Computed values

At the PET-OMAD-S+D3(BJ) (machine-learned potential) level, Janus SnSSe shows an isotropic shear modulus μ (Hill approximation) of 22.75 GPa, a VRH Young's modulus of 57.98 GPa, a C11 of 116.1 GPa, a C12 of 38.11 GPa, a C13 of 27.19 GPa and a C33 of 36.54 GPa.
At the MS2 level, Nb₄CAs₃ (space group P3m1) shows a density of electronic states g(E) within roughly 0.4 eV on either side of the Fermi level of 0.499 states/eV per atom.